DFT results

We ran optB88-vdW//r²SCAN+rVV10 on the reaction [C2H5O]* + HfCp(NMe2)3 → NMe2* + [C2H5O]Hf(C5H5)(NMe2)2 (HfCp(NMe2)3 = (cyclopentadienyl)tris(dimethylamido)hafnium) at a full inhibitor layer of ethanol (bound by EtOH → C2H5O* + ½ H2; 5.7 per nm²), less one molecule per cell, on bare Ru(0001) surface (1.57 nm² supercell) (remark: not checked against measurements; from a constrained structure, not a true saddle; the products lie above the transition state) and found that its transition-state energy relative to the separated reactants is 0.09 eV.